Calculated properties

formula & case & method & remark & result \\
\hline
C54-TiSi$_2$(111) surface step SiH$_3$CH$_3$(a) → SiH$_2$CH$_3$(a) + H(a) (Si-terminated, 1.7 C$_6$H$_6$/nm² preadsorbed) & 1.82 nm² surface supercell & r2SCAN+rVV10//rev-vdW-DF2 & the same calculation in rev-vdW-DF2 missed its lab check on clean surfaces' barriers & E$_{TS}$ − E(separately adsorbed products) 0.42 eV \\
the reaction CH3CH2OH* → CH2CH2OH* + H* on Ru(0001) precovered with 1.3 dmbd per nm² & 1.59 nm² cell, dmbd: 2,3-dimethylbutadiene & RPBE//rev-vdW-DF2 & - & E$_{TS}$ − E(separately adsorbed products) 0.77 eV \\
cleavage of SiH$_2$I$_2$* into SiH$_2$I* + I* on a tetragonal MoSi$_2$(112) slab terminated by Si and pre-covered by 1.8 C$_6$H$_6$ per nm² & 1.65 nm² surface supercell & RPBE//rev-vdW-DF2 & an adsorbed state may be short-lived & E$_{TS}$ − E(separately adsorbed products) 1.25 eV \\
SiH$_3$CH$_3$* → CH$_3$* + SiH$_3$* on iPr-amd-precovered (1.3 nm⁻²) Co/Si-terminated CoSi(100) & 1.56 nm² cell, iPr-amd: N,N'-diisopropylacetamidinate & r2SCAN+rVV10//rev-vdW-DF2 & the same calculation in rev-vdW-DF2 missed its lab check on clean surfaces' barriers; the barrier may be too high, as the path starts above the reactants' lowest state; the slab's lower magnetic state isn't used & E$_{TS}$ − E(separately adsorbed products) 1.33 eV; energy of the activated complex relative to the reactant in the gas phase -0.34 eV \\